First-principles data

crystal & symmetry & theory & result \\
\hline
MgYSn$_2$ & P4/mmm, no. 123 & HSEsol & Voigt–Reuss–Hill shear modulus 25.89 GPa; aggregate Young's modulus Y (VRH) 68.42 GPa; c$_{11}$ 81.11 GPa; c$_{12}$ 55.91 GPa; c$_{13}$ 45.96 GPa; c$_{33}$ 121.8 GPa \\
Sr$_2$SiO$_4$ & Fddd, no. 70 & PBEsol & Voigt–Reuss–Hill shear modulus 30.79 GPa; aggregate Young's modulus Y (VRH) 82.99 GPa; Voigt-Reuss-Hill Poisson ratio ν$_{VRH}$ 0.348; speed of sound (longitudinal, polycrystalline) 5.570 km/s; shear sound speed (polycrystalline) 2.690 km/s \\
BaPb$_2$Te$_3$ & P$\bar{3}$m1, no. 164 & PET-OMAD-S (machine-learned potential) & Voigt–Reuss–Hill shear modulus 19.51 GPa; aggregate Young's modulus Y (VRH) 49.76 GPa; c$_{11}$ 61.39 GPa; c$_{12}$ 19.08 GPa; c$_{13}$ 29.98 GPa; c$_{33}$ 51.54 GPa \\
Sc2InN3 & P-3m1 & PBEsol & Voigt–Reuss–Hill shear modulus 124.6 GPa; aggregate Young's modulus Y (VRH) 310.2 GPa; c$_{11}$ 400.5 GPa; c$_{12}$ 112.5 GPa; c$_{13}$ 102.3 GPa \\